According to DFT-r2SCAN, Al substituting for Ru at the Σ9 (221)[1-10] symmetric tilt grain boundary in CsCl-type RuAl (boundary-plane supercell of 0.80 nm² containing one antisite atom) (remark: not checked against measurements) has a solute binding energy at the most stable site relative to a substitutional site in bulk RuAl, negative if bound of -0.70 eV.